DFT results

In the lab, Gd2CuO4 (I4/mmm) shows an optical gap of 1.36 eV. At the r2SCAN+SOC level, Gd2CuO4 (I4/mmm) shows a calculated bandgap energy of 0.00 eV.
According to r2SCAN, a (010)-cut slab of MnFe₃Co (about 8 Å thick (on the ordered crystal's own axes)) has a calculated bandgap energy of 0.00 eV.
According to r2SCAN, a (010)-oriented CaMg₅Ga₂ surface (Immm) (12.6 Å film) has a calculated bandgap energy of 0.00 eV.
At the HSE06 level, Ti₂Co₂NiSi₄ (P-3m1) shows a calculated bandgap energy of 0.00 eV.
According to r2SCAN, RhPt₂Zn (I4/mmm) has a calculated bandgap energy of 0.00 eV.
Experiment gives bulk NbRu3 (phase not stated) a band gap of 0 eV (a metal, no gap). According to rMS-RPBEl, the (0001) surface of NbRu3 (P63/mmc) (4.3 Å film) has a calculated bandgap energy of 0.00 eV.
According to LDA, a (101)-cut slab of TaAs₂ (about 10 Å thick, with P for the outermost As) has a calculated bandgap energy of 0.00 eV.
At the HSE06 level, ordered LaP₀.₂₅As₀.₇₅ (Cmmm) (remark: doubtful: the gap is so narrow that the bands may be crossed or inverted) shows a calculated bandgap energy of 0.04 eV.
At the HSE03 level, MnBe₃Se₄ (P-43m) (remark: not the ground state) shows a calculated bandgap energy of 2.53 eV.
According to HSE12s+SOC, a (001)-cut slab of Ni₅GeAs₂ (about 11 Å thick (on the ordered crystal's own axes)) has a calculated bandgap energy of 0.00 eV.
At the r2SCAN+SOC level, a (110)-oriented Ta₅Mo surface (P4/mmm) (4.6 Å film) shows a calculated bandgap energy of 0.00 eV.
According to HSE06, a (11-20)-oriented Ti₂GeN surface (R-3m) (4.5 Å film) has a calculated bandgap energy of 0.00 eV.
According to HSE06, ordered Cd₀.₈Zn₀.₂S₀.₈Te₀.₂ (Imm2) has a calculated bandgap energy of 1.28 eV.
According to r2SCAN, the (11-20) surface of HgGa4As4S (R3m) (4.0 Å film) (remark: doubtful: the cells may differ in a second way, such as a distortion that only some of them made, so their differences needn't come from the stated change) has a calculated bandgap energy of 1.85 eV.
According to HSE06, a (100)-oriented RhNiP surface (P4/nmm) (6.9 Å film) has a calculated bandgap energy of 0.00 eV.
At the HISS level, Ta₃WMo₄Ru₄Pt₄ (Immm) shows a calculated bandgap energy of 0.00 eV.
According to HSE06, a (111)-oriented CmO₂ surface (Fm-3m) (9.3 Å film) (remark: doubtful) has a calculated bandgap energy of 0.00 eV.
According to PBEsol+DMFT, a (001)-cut slab of MoRu₆ (about 12 Å thick ({210} on the underlying cubic axes), with Co for the outermost Ru) has a calculated bandgap energy of 0.00 eV.
At the LDA level, Zn3Al3Ga2 (R-3m) shows a calculated bandgap energy of 0.00 eV.
In experiments on bulk Al2Cu (Al2Cu type, I4/mcm), the band gap is 0 eV (a metal, no gap). At the r2SCAN level, the (010) surface of Al2Cu (P21/m) (9.7 Å film) shows a calculated bandgap energy of 0.00 eV.
At the HSE06 level, a (010)-oriented RhPtGe₂ surface (Pmn2₁) (11.1 Å film) shows a calculated bandgap energy of 0.00 eV.
At the HSE06 level, a (110)-cut slab of ordered In₀.₅Ga₀.₅Bi (about 13 Å thick (on the ordered crystal's own axes)) shows a calculated bandgap energy of 0.00 eV.
At the HSE06 level, a (11-20)-cut slab of KIrF₆ (about 8 Å thick (on the ordered crystal's own axes), with Cl for the outermost F) shows a calculated bandgap energy of 1.45 eV.
According to HSE06, a (100)-oriented AlB₂N₂P surface (I-4m2) (5.9 Å film) (remark: doubtful: the cells may differ in a second way, such as a distortion that only some of them made, so their differences needn't come from the stated change) has a calculated bandgap energy of 1.68 eV.